According to DFT-r2SCAN, a Ga vacancy with added H near the interface of amorphous SiO2 on amorphous InGaZnO4 (2.6 Å into the amorphous InGaZnO4 from interface 1) (remark: one site in one model; includes a wider rearrangement of the stack; not checked against measurements) has a passivation reaction energy (negative if exothermic) exchanging atoms with H2 molecules (Fermi level at mid-gap of amorphous InGaZnO4) of -2.41 eV.
According to DFT-HSE06, an O vacancy with added H near the interface of amorphous Al2O3 on amorphous In3GaZn2O8 (5.2 Å into the amorphous Al2O3 from interface 1) (remark: one site in one model; a nearby site is lower; a lower state of another sort isn't counted; a lower structure may be missing; the passivant doesn't stay bonded at the defect; includes a wider rearrangement of the stack; not checked against measurements) has a passivation reaction energy (negative if exothermic) exchanging atoms with H2 molecules (Fermi level at mid-gap of amorphous In3GaZn2O8) of -2.48 eV.
According to HISS, O vacancy with added H near the amorphous Al2O3/amorphous InGaZnO4 interface (1.4 Å deep in a-Al2O3, measured from interface 2) (remark: one site in one model; a nearby site is lower; a lower state of another sort isn't counted; a lower structure may be missing; the passivant doesn't stay bonded at the defect; includes a wider rearrangement of the stack; its depth differs with its charge; not checked against measurements) has a passivation reaction energy (negative if exothermic) exchanging atoms with H2 molecules (Fermi level at mid-gap of amorphous InGaZnO4) of -1.58 eV.
At the DFT-r2SCAN level, a Zn vacancy with 2 added H near the amorphous HfO2/amorphous InGaZn4O7 interface (2.2 Å deep in a-InGaZn4O7, measured from interface 1) (remark: one site in one model; includes a wider rearrangement of the stack; not checked against measurements) shows a passivation reaction energy (negative if exothermic) exchanging atoms with H2 molecules (Fermi level at mid-gap of amorphous InGaZn4O7) of -3.62 eV.
According to DFT-HSE06, Sn on Ga's site with added H near the interface of amorphous Al2O3 on amorphous InGa3Zn2O8 (2.2 Å into the amorphous InGa3Zn2O8 from interface 1) (remark: one site in one model; not checked against measurements) has a passivation reaction energy (negative if exothermic) exchanging atoms with H2 molecules (Fermi level at mid-gap of amorphous InGa3Zn2O8) of -1.64 eV.